a-InGaZnO4 (low density, 5.53 g/cc), Ga atom (neighbours O at 1.84, 1.87 and 1.87 Å; nearest metal Zn at 2.56 Å; 2.09 Å from the defect) with the most spin in its sphere at an O vacancy (charge +1; the missing O was bonded to 2 Ga and 2 Zn; nearest metals Zn at 1.8 Å, Ga at 2.1 Å, Ga at 2.4 Å, Zn at 2.6 Å and Ga at 3.1 Å)
functional: r²SCAN
remark: not checked against measurements; a learned potential made the glass; this method's Ga and In couplings were 30 to 70% too small in two measured radicals; the isotropic part lacks core polarization; this form is never the stable one in HSE06
Ga-69 isotropic HFCC: 1370 MHz
⁶⁹Ga principal hyperfine coupling (smallest in magnitude): 1302 MHz
intermediate-magnitude principal component of the gallium-69 hyperfine interaction: 1303 MHz
⁶⁹Ga hyperfine tensor eigenvalue of greatest magnitude: 1506 MHz

(2×1)-reconstructed Si(001) with all other surface sites left bare, band of the twist of SiH2 bonded to two Si (mixed with the motion of the slab's own bonds; one mode per cell) at the reacting site before the step SiH2* → Si* + H2(g) (bridging the two atoms of one dimer (Si and Si)), 2.4 nm² cell
functional: rev-vdW-DF2
remark: not checked against measurements
absolute IR intensity A per cell (E-field perpendicular to the surface): 0.0 km/mol

amorphous HfO2 (6.7 OH/nm²), etch step HCl(g) → Cl (on 1 Hf) + H (on 1 O) (HCl splitting its H-Cl bond, starting over Hf and O), 1.19 nm² cell
functional: r2SCAN+rVV10
remark: one patch of a glass that a learned potential made
ZPE contribution to the adsorption energy of the unreacted adsorbed state: 0.04 eV
change in zero-point energy from the separated reactants to the product: 0.12 eV

SiH2N(C(CH3)(NCH3))(CH3)* → SiHN(C(CH3)(NCH3))(CH3)* + H* on the Co(0001) surface
functional: r2SCAN+rVV10//rev-vdW-DF2
remark: not checked against measurements
ΔE_rxn (species adsorbed separately): -0.06 eV